Simulation summary

formula, space group, theory, result
RbLiSb2O6, "P-31m, no. 162", DFT-HSE06, net spin moment 0.00 μB/atom
LaY3P4, "Cmmm, no. 65", r²SCAN+rVV10, crystal density 4.58 g/cc; formation energy with respect to competing phases 21 meV atom⁻¹; cohesive energy per atom 5.78 eV/atom; total density of states (TDOS) at EF 0.07 per eV per atom
BiAl2I7, "P2_1/m, no. 11", r²SCAN+D4, average volume per atom 43.5 Å³ per atom
AgReS4, "I222, no. 23", r²SCAN+rVV10, crystal density 4.78 g/cc; formation energy with respect to competing phases 210 meV atom⁻¹; cohesive energy per atom 4.08 eV/atom
CuMn3Se4, "R3m, no. 160", DFT-r2SCAN, largest atomic magnetic moment 4.31 Bohr magnetons; saturation magnetic polarisation Js 0.30 T; abs(P(EF)) 88 %; energetic preference for ferromagnetism over the lowest-lying alternative ordering -71 meV per magnetic atom
KMnHO, Cmce, DFT-HSE06, computed smallest valence-to-conduction band separation at the same k-point 3.14 eV
HgCdTe2, "Pbam, no. 55", r²SCAN+rVV10, K0 25 GPa
Pa2VRe3, P63/mmc, DFT-r2SCAN, average volume per atom 18.2 Å³ per atom